formula & space group & method & V/N [Å³/atom] \\
\hline
triclinic Sn2Fe3Ge3 & P-1 & r2SCAN & 17 \\